formula  symmetry  functional  tuned fraction of short-range exact exchange [%]  quadratic spread of the Wannier function used to tune the functional [Å²]
Li2CdGeO4  Pmn21  an optimally tuned hybrid (PBE-based)  29.6  1.02
trigonal Bi$_2$O$_6$Sr  P-31m  an optimally tuned hybrid (PBE-based)  19.9  3.09
rock-salt OZn  -  an optimally tuned hybrid (PBE-based)  23.7  1.01
tetragonal Al$_2$GeSe  I-42d  an optimally tuned hybrid (PBE-based)  27.6  3.98
rhombohedral Na$_2$O$_{11}$Ta$_4$  R-3c  an optimally tuned hybrid (PBE-based)  25.9  1.11
monoclinic Ga$_2$O$_6$Sr$_3$  P2$_1$  an optimally tuned hybrid (PBE-based)  28.2  1.23
monoclinic HfSSe$_2$  P2$_1$/m  an optimally tuned hybrid (PBE-based)  30.5  2.52
orthorhombic AgInSTe  I2$_1$2$_1$2$_1$  an optimally tuned hybrid (PBE-based)  30.5  3.24
zinc-blende GaN  F-43m  an optimally tuned hybrid (PBE-based)  21.5  2.08
orthorhombic AlCuS$_4$Sn  Imma  an optimally tuned hybrid (PBE-based)  26.8  2.14
BeGeP2  I-42d  an optimally tuned hybrid (PBE-based)  21.5  1.82
trigonal Ga$_4$K$_2$O$_7$  P-31m  an optimally tuned hybrid (PBE-based)  28.9  1.10
cubic Y2O3  Ia-3  an optimally tuned hybrid (PBE-based)  27.1  1.19
BaZn2O3  Immm  an optimally tuned hybrid (PBE-based)  24.8  1.42
BeCdSi2P4  I-4  an optimally tuned hybrid (PBE-based)  22.8  3.08
Li2InAlTe4  I-4  an optimally tuned hybrid (PBE-based)  37.7  2.95
Ag2HgSiTe2S2  C2  an optimally tuned hybrid (PBE-based)  28.9  3.14
spinel GeMg$_2$O$_4$  -  an optimally tuned hybrid (PBE-based)  31.7  0.86
ZnSnSbP  Cc  an optimally tuned hybrid (PBE-based)  24.9  4.12
tetragonal HgMgS$_4$Zn$_2$  I-42m  an optimally tuned hybrid (PBE-based)  29.4  3.46
BaBi2F8  C2/m  an optimally tuned hybrid (PBE-based)  36.5  0.70
chalcopyrite AlCuSe$_2$  -  an optimally tuned hybrid (PBE-based)  27.3  3.36
beta-AgO$_3$V  Cm  an optimally tuned hybrid (PBE-based)  38.7  0.86
smithsonite (CO$_3$Zn)  -  an optimally tuned hybrid (PBE-based)  31.6  0.98
Cu2InAlSeS3  P1  an optimally tuned hybrid (PBE-based)  26.1  4.16
rhombohedral Ge$_8$SeTe$_7$  R3m  an optimally tuned hybrid (PBE-based)  21.0  4.22
bismutocolumbite (BiNbO$_4$)  -  an optimally tuned hybrid (PBE-based)  21.3  1.19
wolframite-type MgO$_4$W  P2/c  an optimally tuned hybrid (PBE-based)  23.5  1.08
B-O$_5$Ta$_2$  -  an optimally tuned hybrid (PBE-based)  24.7  1.06
monoclinic HgO$_4$Re  P2$_1$/c  an optimally tuned hybrid (PBE-based)  43.2  2.45
orthorhombic CuS$_3$ScSr  Cmcm  an optimally tuned hybrid (PBE-based)  30.0  2.26
triclinic Cu$_4$P$_3$Se$_4$  P-1  an optimally tuned hybrid (PBE-based)  25.6  0.65